DFT results

LaF3(0001), reaction La* + 3 F* + Zn(C2H5)2(g) → La vacancy + LaF2(C2H5)(g) + ZnF(C2H5)(g) at a top La atom (originally bonded to 9 F), surface unit cell of 1.33 nm² by rev-vdW-DF2//r²SCAN+rVV10 (remark: r2SCAN+rVV10 missed its lab check on which materials etch) -> overall reaction energy, normalised to the number of atoms removed 6.80 eV
Al2O3 bulk (space group R-3c), etch reaction 1/2 Al2O3(s) + 3 Hhfac(g) → Al(hfac)3(g) + 1.5 H2O(g) by HSE06-D3(BJ)//r²SCAN+rVV10 (remark: only r2SCAN+rVV10 has a lab check's verdict) -> overall reaction energy, normalised to the number of atoms removed -0.35 eV
SnO2(110) (rutile, fluorinated, F coverage 9.3 nm⁻²), reaction Sn* + 4 F* + 2 Hacac(g) → Sn vacancy + SnF2(acac)2(g) + 2 HF(g) at a top Sn atom (originally bonded to 5 O and 1 F), surface unit cell of 1.29 nm² by RPBE//r²SCAN+rVV10 (remark: r2SCAN+rVV10 missed its lab check on which materials etch; sensitive to the slab's thickness) -> overall reaction energy, normalised to the number of atoms removed 2.42 eV
CoCl2(10-14), reaction Co* + 2 Cl* + pyridine(g) → Co vacancy + CoCl2(py)(g) (py = pyridine) at a top Co atom (originally bonded to 5 Cl), surface unit cell of 1.49 nm² by RPBE//r²SCAN+rVV10 (remark: not checked against measurements) -> overall reaction energy, normalised to the number of atoms removed -0.10 eV
ScF3(100) (5-fold-coordinated site), reaction Sc* + 3 F* + Al(CH3)3(g) → Sc vacancy + ScF2(CH3)(g) + AlF(CH3)2(g) at a top Sc atom (originally bonded to 5 F), surface unit cell of 1.62 nm² by r²SCAN+rVV10 (remark: this method missed its lab check on which materials etch; the vacancy's form may be peculiar to r2SCAN+rVV10) -> overall reaction energy, normalised to the number of atoms removed 5.90 eV
α-AlF3(01-12) + 1 AlF3, reaction Al* + 3 F* + CH4(g) → AlF2(CH3)(g) + HF(g) at the added Al atom (originally bonded to 5 F), surface unit cell of 1.92 nm² by RPBE//r²SCAN+rVV10 (remark: r2SCAN+rVV10 missed its lab check on which materials etch) -> overall reaction energy, normalised to the number of atoms removed 3.45 eV
a-HfO2 surface, F surface density 6.7 nm⁻², reaction Hf* + 4 F* + 3 H2(g) → Hf vacancy + HfH3F(g) + 3 HF(g) at a top Hf atom (originally bonded to 5 F and 1 O), surface unit cell of 1.19 nm² by RPBE//r²SCAN+rVV10 (remark: r2SCAN+rVV10 missed its lab check on which materials etch; one patch of a glass that a learned potential made; the surface is metastable, as it has a lower form) -> overall reaction energy, normalised to the number of atoms removed 8.00 eV
NiCl2(10-14), reaction Ni* + 2 Cl* + CH4(g) → Ni vacancy + NiCl(CH3)(g) + HCl(g) at a top Ni atom (originally bonded to 5 Cl), 1.44 nm² cell by rev-vdW-DF2//r²SCAN+rVV10 (remark: r2SCAN+rVV10 missed its lab check on which materials etch; its electronic state is in doubt) -> overall reaction energy, normalised to the number of atoms removed 4.59 eV
GaF3(01-12) at its fivefold site, reaction Ga* + 3 F* + 3 Hhfac(g) → Ga vacancy + Ga(hfac)3(g) + 3 HF(g) at a top Ga atom (originally bonded to 5 F), 2.01 nm² cell by ωB97M-V//r²SCAN+rVV10 (remark: r2SCAN+rVV10 missed its lab check on which materials etch) -> overall reaction energy, normalised to the number of atoms removed 2.95 eV
ZnO bulk (space group P63mc), etch reaction ZnO(s) + 2 CF3COOH(g) → Zn(CF3COO)2(g) + H2O(g) by rev-vdW-DF2//r²SCAN+rVV10 (remark: only r2SCAN+rVV10 has a lab check's verdict) -> overall reaction energy, normalised to the number of atoms removed 0.78 eV
clean In2O3(111) surface of the bixbyite phase, reaction In* + 3 H(Me2amd)(g) → In vacancy holding 3 H + In(Me2amd)3(g) (Me2amd = N,N'-dimethylacetamidinate) at a top In atom (originally bonded to 5 O), surface unit cell of 1.78 nm² by ωB97M-V//r²SCAN+rVV10 (remark: r2SCAN+rVV10 missed its lab check on which materials etch) -> overall reaction energy, normalised to the number of atoms removed 0.02 eV
amorphous ZrF4, reaction Zr* + 4 F* + 2 Sn(acac)2(g) → Zr vacancy + ZrF2(acac)2(g) + 2 SnF(acac)(g) at a top Zr atom (originally bonded to 6 F), surface unit cell of 1.39 nm² by ωB97M-V//r²SCAN+rVV10 (remark: r2SCAN+rVV10 missed its lab check on which materials etch; one site of one small amorphous model) -> overall reaction energy, normalised to the number of atoms removed 2.08 eV